First-principles data

With DFT (r2SCAN), we obtain for trigonal Ti₃NbAl₂ (space group P3̄m1, no. 164) a crystal density of 4.84 g/cm³, a formation energy with respect to competing phases of 1 meV/atom and a D(EF) of 0.99 per eV per atom.
Calculations on orthorhombic SBT (space group Cmc2₁, no. 36) with r2SCAN+rVV10 yield a crystal density of 8.84 g/cm³, a formation energy with respect to competing phases of -25 meV/atom and a cohesion energy of 6.18 eV/atom. When it is measured, the density is 8.785 g/cm³ (orthorhombic layered perovskite, theoretical density from lattice constants).
Calculations on the (001) surface of Hf3PdN (space group Cmcm) with DFT (r2SCAN) yield a specific surface energy of 2.23 J m⁻².
Calculations on the (112̄0) facet of rhombohedral ScFeCo₂ (space group R3̄m, no. 166) with DFT (r2SCAN) yield a specific surface energy of 2.30 J m⁻².